Task: estimate the HSE06 on r²SCAN geometries result for an O atom (bonded to 1 In and 2 Zn; 3.48 Å from the defect) at an O vacancy holding two H (charge 0; as two H on metals; the missing O was bonded to 2 In and 2 Ga; nearest metals Ga at 1.7 Å, Ga at 2.2 Å, In at 2.4 Å, In at 2.4 Å and Zn at 3.6 Å) in In-Ga-Zn oxide (amorphous, 4:2:3 metal atomic ratio) (remark: such values missed their lab check; a learned potential made the glass).
Answer: quadrupole coupling C_Q of ¹⁷O 5.10 MHz

Task: estimate the r²SCAN result for an O atom (bonded to 3 In and 1 Zn at 1.97 to 2.28 Å) in In-Ga-Zn oxide (amorphous, 3:1:2 metal atomic ratio) (sample 2, generated by quenching, no defect introduced) (remark: such values missed their lab check; a learned potential made the glass; the sign means little, as η is near 1).
Answer: quadrupole coupling C_Q of ¹⁷O -1.23 MHz and field-gradient asymmetry η 0.95

Task: estimate the r²SCAN result for an O atom (bonded to 1 In and 2 Ga; 3.13 Å from the defect) at interstitial H (charge +1; as a hydroxyl; nearest metals Ga at 2.4 Å, Zn at 2.5 Å, In at 2.7 Å, Ga at 2.8 Å and In at 3.1 Å) in amorphous form of InGaZnO$_{4}$ (remark: such values missed their lab check; a learned potential made the glass).
Answer: quadrupole coupling C_Q of ¹⁷O 4.02 MHz and field-gradient asymmetry η 0.42

Task: estimate the r²SCAN with semicore states result for an O atom (bonded to 3 In at 2.05 to 2.08 Å) in In-Ga-Zn oxide (amorphous, 10:1:1 metal atomic ratio) (sample 4, generated by quenching, no defect introduced) (remark: such values missed their lab check; a learned potential made the glass).
Answer: quadrupole coupling C_Q of ¹⁷O 4.99 MHz